DFT results

Within PBEsol, the neutral point defect V_Ca in AgCa2 in I4/mcm, tetragonal (calculated in a cell of 24 atoms) is found to have a density of states within about 0.4 eV of the Fermi energy of 0.769 states/eV per atom.
Within PET-OMat-S (machine-learned potential), Al3Rh2Mn in P4/mmm, tetragonal is found to have an atomic volume of 13.3 A^3/atom.
Within r2SCAN, the neutral point defect In_Sb in In4PAsSb2 in P-4m2, tetragonal (calculated in a cell of 32 atoms) is found to have an average outward displacement of the defect's nearest neighbors of -0.003 Å and a largest host-atom relaxation distance of 0.092 Å.
Within PET-OMAD-S (machine-learned potential), Zr8C5N3 in R-3m, rhombohedral is found to have an elastic stiffness constant C44 of 175.8 GPa and a Poisson's ratio from the Hill-averaged bulk and shear moduli of 0.222.
Within r2SCAN, the (010) surface of InGa3AsSb3 in Cm (5.5 Å film) is found to have a density of states within about 0.2 eV of the Fermi energy of 0.314 states/eV per atom.
CuAuRh2Mg4 in R-3m, rhombohedral was studied in optB86b-vdW, where its density of states within about 0.4 eV of the Fermi energy equals 0.379 states/eV per atom.
Within HSE06, the (100) surface of Rh3CuGa4 in I4/mmm (4.0 Å film) is found to have a calculated bandgap energy of 0.00 eV.
Within r2SCAN, the (10-11) facet of In3Au3Sb in R-3, rhombohedral (13.2 Å thick film) is found to have an avg. NN distance r_NN of 2.740 Å, a slab thickness between the outermost nuclei of 12.00 Å and a shortest interatomic distance of 2.684 Å.
Within HISS, the (010) facet of Co2CuSrF8 in Cmmm, orthorhombic (3.6 Å thick film) is found to have a calculated bandgap energy of 2.32 eV.
The (010) surface of B3PAsSb in Cm (3.4 Å film) was studied in r2SCAN, where its surface energy equals 1.05 J m⁻².
Measurements on ScYO3 (phase not stated) find a band gap of 5.8 eV (film, co-sputtered on Ge). ScYO3 in Pnma, orthorhombic was studied in r²SCAN+SOC, where its calculated max. energy gap near E_F equals 5.058 eV and its calculated HOMO-LUMO energy gap ΔE_HL equals 5.058 eV.
Within HSE06, the (010) facet of Al3Cu2Sr4 in C2/m, monoclinic (4.0 Å thick film) is found to have a calculated bandgap energy of 0.00 eV.
Within HSE06, Co2Ni2InSb in P-6m2 (remark: not the ground state) is found to have a density of states within about 0.2 eV of the Fermi energy of 0.284 states/eV per atom, a degree of spin polarisation around E_F of -33.57 % and a max. atomic spin moment m_s of 1.818 μB.
The neutral point defect V_Rb (site 1 of 3) in Rb3FrTe2 in P-4m2, tetragonal (24-atom supercell, referenced to the pure elements) was studied in LDA (remark: doubtful: it includes the strain energy of another functional's geometry), where its formation energy E_f equals 2.56 eV.
The (001) facet of TiRbSe2 in C2/c, monoclinic (5.5 Å thick film) was studied in r2SCAN, where its net magnetic moment μ equals 0.25 Bohr magnetons per atom.
The (010) facet of Mn2La2CGe2 in C2/m, monoclinic (10.2 Å thick film) was studied in r2SCAN (remark: doubtful), where its work function equals 3.56 eV.
The point defect Ga_Ge in Mg6Ba2Ge3 in P31m, trigonal (1 out of 9) was studied in r²SCAN+SOC (remark: doubtful: it includes the strain energy of another functional's geometry), where its ΔE_sub equals 0.63 eV.
Within PBEsol+DMFT, the (001) facet of Ti2Te in I4/mmm, tetragonal (13.1 Å thick film) is found to have a largest long-lived d-shell local moment in the paramagnetic state of 0.963 μB, a max. instantaneous d moment of 1.906 μB and a m*/m_band of 1.538.
The (010) surface of CaMg2Cu2 in Cmc21 (9.0 Å film) was studied in HSE06 (remark: doubtful: it includes the strain energy of another functional's geometry), where its surface energy equals 0.64 J m⁻².
The (101) facet of RhCaSb2 in P4/nmm, tetragonal (7.9 Å thick film) was studied in r2SCAN (remark: doubtful), where its density of states within about 0.2 eV of the Fermi energy equals 0.230 states/eV per atom.
The (100) facet of AlZn2NO2 in Cmc2_1, orthorhombic (9.5 Å thick film) was studied in PBEsol, where its surface energy equals 0.88 J m⁻².
ScInSi2O7 in C2 was studied in MACE-MPA-0 (machine-learned potential), where its K_0 equals 150 GPa.
The neutral point defect Hf_Zr (site 3 of 3) in Zr6HfN7 in C2/m, monoclinic (calculated in a cell of 28 atoms) was studied in r2SCAN, where its average outward displacement of the defect's nearest neighbors equals -0.039 Å and its largest host-atom relaxation distance equals 0.043 Å.
Within PBEsol, the point defect Sn_In (4-fold site) in In3O4 in I4_1/amd, tetragonal (1 out of 12) is found to have a ΔE_sub of 0.17 eV.
Within r2SCAN, the (110) facet of Pd2Sc3 in P4/mmm, tetragonal (4.6 Å thick film) is found to have an avg. NN distance r_NN of 2.683 Å, a slab thickness between the outermost nuclei of 2.379 Å and a shortest interatomic distance of 2.626 Å.
Within PBEsol, Hf6CO2 in P-31m, trigonal is found to have a formation energy from the elements of -1.42 eV/atom.
Within HISS, the (100) facet of Pt5Rh5Nb2 in C2/m, monoclinic (5.2 Å thick film) (remark: doubtful: it includes the strain energy of another functional's geometry) is found to have a surface energy of 2.39 J m⁻².
TiPt3Se8 in P2/m was studied in rev-vdW-DF2, where its density of states within about 0.4 eV of the Fermi energy equals 0.349 states/eV per atom.
The (11-20) facet of Al2Sr in P6/mmm, hexagonal (13.9 Å thick film) was studied in r2SCAN, where its density of states within about 0.2 eV of the Fermi energy equals 0.651 states/eV per atom.
The neutral point defect Ga_La in Ga3InNi4La2 in P-4m2, tetragonal (30-atom supercell, referenced to the pure elements) was studied in PET-OMat-S (machine-learned potential), where its formation energy E_f equals 2.69 eV.
The (001) facet of Ga2IrZr in Cmcm, orthorhombic (12.8 Å thick film) was studied in HSE06, where its calculated bandgap energy equals 0.00 eV.
Al substituting for Si in NaInSi2O6 in C2/c (1 in 8) was studied in r²SCAN+rVV10, where its ΔE_sub equals 2.53 eV.